Compound  Space group  Case  Method  Remark  Result  lab value
ordered Cd$_{0.8}$Zn$_{0.2}$S$_{0.6}$Se$_{0.4}$ (100)  Imm2, No. 44  8.2 Å slab  DFT-r2SCAN  -  ionization energy 6.17 eV  -
CoPtSi$_2$ (100)  Pmn2$_1$, No. 31  10.3 Å slab  DFT-PBEsol  -  surface energy 2.19 J/m2  -
ordered Mg$_{0.5}$Cd$_{0.5}$S (11$\bar{2}$0)  R$\bar{3}$m, No. 166  7.6 Å slab  DFT-PBE  -  ionization energy 5.28 eV  -
MoNi  -  (001)-oriented film, t$_{film}$ ≈ 11 Å, surface ∥ parent {001}_tet, Mn replacing the outermost Mo  DFT-r2SCAN  -  net moment 1.23 μB/atom  -
C5Si  P3m1  N substituting for C (site 5 of 5), under +0.75% of biaxial strain in the (0001) plane ({111} on the underlying cubic axes), 1 in 45  DFT-PBEsol  -  lattice constant a 2.735 Å; lattice constant c 6.737 Å; mean distance from the doped site to its 3 nearest neighbours 1.782 Å; change in volume per atom -0.098 %  -
SnHfO$_4$  Cmmm, No. 65  neutral V$_{\mathrm{Hf}}$ center, 24-atom supercell  DFT (LDA)  -  net spin moment of the cell 3.923 μB; largest spin moment on one atom 0.431 μB  -
ordered Mg$_{0.5}$Zn$_{0.5}$I$_2$  P2/m, No. 10  -  PET-OMAD-S+D3(BJ) (machine-learned potential)  -  energy of formation -1.11 eV/atom  -
zinc metasilicate  R32, No. 155  Al$_{\mathrm{Si}}$ center, sublattice concentration 1/8  DFT (LDA)  doubtful  net spin moment of the cell 0.254 μB; largest spin moment on one atom 0.019 μB  -
Nb2C  Pnma  neutral B interstitial, 24-atom cell, C-rich  DFT-PBEsol  -  defect formation energy -0.45 eV  -
MgSn$_3$O$_4$  Amm2, No. 38  -  PBEsol+D3  -  energy of formation -1.62 eV/atom  -
BaSr2O3  P-3m1  (10-10) surface, 6.4 Å film  DFT-PBEsol  -  electron affinity 1.15 eV  -
HfZrS$_3$O  Amm2, No. 38  -  DFT-PBE  -  lattice constant a 3.555 Å; lattice constant b 8.699 Å; lattice constant c 7.667 Å  -
Cr$_4$SO$_3$Br$_4$  -  two-dimensional crystal  DFT (LDA)  doubtful  ionization energy 5.33 eV  -
HfNiGeSi (010)  P2$_1$/m, No. 11  7.3 Å slab  DFT-PBEsol  -  density of states within about 0.2 eV of the Fermi level 0.707 states/eV per atom  -
ordered Ta$_{0.5}$Nb$_{0.5}$  Cmme, No. 67  -  AM05  -  energy of formation 0.00 eV/atom  -
MgZnO2  Pmm2  Bi substituting for Zn (site 1 of 3), 16.7% Bi  BLYP  -  theoretical widest gap near the Fermi level 2.476 eV; theoretical gap between filled and empty levels 0.000 eV  Mg0.5Zn0.5O (alloy): band gap = 4.5 eV (film)
TiWN (11$\bar{2}$0)  P3m1, No. 156  7.5 Å slab  DFT-PBE  -  surface energy 2.68 J/m2  -
W$_2$Mo (10$\bar{1}$0)  P$\bar{3}$m1, No. 164  15.4 Å slab  PW91  doubtful: it includes the strain energy of another functional's geometry  surface energy 3.24 J/m2  -
Al$_5$InP$_6$  Cm, No. 8  -  PET-OMAD-S+D3(BJ) (machine-learned potential)  without LO-TO splitting  top optical phonon 453 cm-1  -
YInAlGaO6  R3  Sn substituting for In, 1 in 4  AM05+U  -  largest spin moment on one atom 0.305 μB  -
TiVO$_4$  Cmmm, No. 65  -  DFT-PBE  -  lattice constant a 6.516 Å; lattice constant b 6.576 Å; lattice constant c 2.903 Å; density 4.346 g/cm³; mean distance to the nearest neighbour 1.935 Å; shortest distance between two atoms 1.926 Å  -
SrAg$_2$Hg  Cmcm, No. 63  -  DFT-r2SCAN  -  density of states within about 0.2 eV of the Fermi level 0.390 states/eV per atom  -
In2Ga4AsSb5  Pm  Sn substituting for Sb (site 4 of 5), 20% Sn  PW91  -  density of states within about 0.4 eV of the Fermi level 0.158 states/eV per atom  -
Ni$_2$AlO$_4$  I4$_1$/amd, No. 141  Co$_{\mathrm{Ni}}$ center, sublattice concentration 1/8  DFT-PBE  not the ground state  lattice constant a 5.750 Å; lattice constant c 8.202 Å; mean distance from the doped site to its 6 nearest neighbours 1.930 Å; change in volume per atom -0.592 %  -